First-principles data

Calculations on K2CoPdF6 (space group No. 123) (element: Pd) with r2SCAN+U+V yield a mean U by linear response in r2SCAN of 5.23 eV and a mean V to the ligands by linear response in r2SCAN of 1.58 eV.
Calculations on MgMnF5 (space group P-1) with r2SCAN+U yield a formation energy of -3.2 eV per atom.